Computed values

PBEsol ΔSCF on r2SCAN+rVV10 geometries run on pristine p(2×2)-reconstructed Ge(100) with buckled dimers, Cl atom (bonded to Ta, and to Ge of the surface) of intact adsorbed TaCl5, θ = 0.78 nm⁻² (remark: not checked against measurements) finished: core-level Cl 2p3/2 binding-energy shift (relative to Cl bonded to Ta in gaseous TaCl5, a mean over 5 such atoms) = -2.34 eV
rev-vdW-DF2 run on Si2H6(ads) → 2 SiH3(ads) on Mo(110) with 3.6 preadsorbed Br atoms per nm², lateral cell area: 1.12 nm² (remark: this method missed its lab check on clean surfaces' barriers; an adsorbate has partly split; it may split as it lands; the barrier may be far too high, as the path may not begin at the reactant's lowest pose; only an estimate, as no saddle converged) finished: activation barrier from the adsorbed reactant = 0.42 eV
ωB97X-D3(BJ) run on gas-phase protolysis Ni(tmeda)Cl2 + HN(CH3)2 → Ni(N(CH3)2)(tmeda)Cl + HCl, tmeda: tetramethylethylenediamine finished: Ni-Cl distance (reacting bond in the first reactant) = 2.21 Å, Ni-Cl Mayer bond order (reacting bond in the first reactant) = 0.83, Hirshfeld charge on the Ni in the first reactant = 0.28 e, H-N distance (reacting bond in the second reactant) = 1.01 Å, H-N Mayer bond order (reacting bond in the second reactant) = 0.98
PBEsol run on cubic Cu (space group Fm-3m, #225), atomic Br_ads on the (111) face, Br in an fcc hollow at the {100}-microfaceted (A) step of unreconstructed (557), coordinated to 1 step-edge Cu and 2 terrace Cu, terrace width 12.4 Å, Br spacing 7.6 Å along the step finished: height above the unrelaxed step edge = 1.95 Å, offset from the unrelaxed step edge towards the lower terrace = -1.29 Å, shortest Br-Cu distance = 2.42 Å
LDA run on orthorhombic antipolar ZrO2 (space group No. 61, Pbca) containing scandium on 12.5% and tungsten on 6.25% of its cation sites, fully relaxed, single Zr26Sc4W2O64 SQS (remark: not checked against measurements) finished: shortest edge of the pseudocubic cell = 4.965 Å, middle edge of the pseudocubic cell = 5.013 Å, longest edge of the pseudocubic cell = 5.188 Å
r2SCAN+rVV10 run on Pca2_1 Hf0.5Zr0.5O2 (100) slab in vacuum (6 cation layers), polar axis c, Hf and Zr in alternate planes, 1×2 cell, bare, doped with 1 Y for Hf and 1 interstitial H per 51 Å² cell, dopants in the outermost cation layer at the face with the lower vacuum level before doping (remark: not checked against measurements; the doped film is only metastable) finished: mean change on doping in the bond vectors of cation layer 1 (counted from the face with the higher vacuum level before doping) = 0.00 Å, mean change on doping in the bond vectors of cation layer 2 (counted from the face with the higher vacuum level before doping) = 0.00 Å, mean change on doping in the bond vectors of cation layer 3 (counted from the face with the higher vacuum level before doping) = 0.00 Å, mean change on doping in the bond vectors of cation layer 4 (counted from the face with the higher vacuum level before doping) = 0.02 Å, mean change on doping in the bond vectors of cation layer 5 (counted from the face with the higher vacuum level before doping) = 0.08 Å, mean change on doping in the bond vectors of cation layer 6 (counted from the face with the higher vacuum level before doping) = 0.18 Å
PBEsol run on cubic CoSi2 (space group Fm-3m, #225), Cu randomly substituted for Co, 12.1 defects per 100 lattice sites, i.e. 36% of the Co sublattice finished: root-mean-square displacement of the atoms from their lattice sites = 0.06 Å, largest principal strain against the perfect crystal at equal volume (in any cell, uncertain by up to 2 points) = 0.4 %
harmonic transition-state theory on r2SCAN+rVV10//rev-vdW-DF2 run on reaction cyclo[CCHCHCHCH]* → CHCHCHCHC* on Al/Cu-terminated θ-CuAl2(101) (remark: the same calculation in rev-vdW-DF2 missed its lab check on barriers) finished: log10 of the forward rate constant in s⁻¹ (200 °C) = -2.2, log10 of the forward rate constant in s⁻¹ (300 °C) = 0.5, log10 of the forward rate constant in s⁻¹ (400 °C) = 2.4, log10 of the backward rate constant in s⁻¹ (300 °C) = 5.6